First-principles data

Calculations on Tl2Ga2SbBi3 (space group Pm) (-1.2% biaxial strain in the (001) plane) with PBEsol yield a volume of 27.5 Å³ per atom.
With PBEsol, we obtain for cubic potassium cadmium trifluoride (space group Pm-3m) a conduction-band effective mass of 0.44 mₑ.